PET-OMAD-S (machine-learned potential) run on Hf2OsIn3 [P63/mmc] finished: isotropic shear modulus μ (Hill approximation) = 59.25 GPa, VRH-averaged elastic modulus E = 155.5 GPa, stiffness matrix element C11 = 196.9 GPa, stiffness matrix element C12 = 117.3 GPa, stiffness matrix element C13 = 94.07 GPa, stiffness matrix element C33 = 237.4 GPa
PBEsol run on trigonal ordered CuAl0.5Ga0.5O2 [P-3m1, #164], SL with (m, n) = (1, 1) finished: isotropic shear modulus μ (Hill approximation) = 71.71 GPa, VRH-averaged elastic modulus E = 189.2 GPa, max. Γ phonon freq. (computed cell) = 773.6 cm⁻¹, Poisson's ratio ν_H in the Hill approximation = 0.320, longitudinal sound speed in the polycrystalline material = 6.860 km/s, transverse acoustic velocity v_T in polycrystalline form = 3.533 km/s
HSE06 run on tetragonal Hg2OTe [I-42d, #122] finished: theoretical band gap = 0.00 eV
PBEsol run on cubic Ni6MnBi [Fm-3m, #225], SL with (m, n) = (1, 1) finished: V/N = 12.1 Å3/atom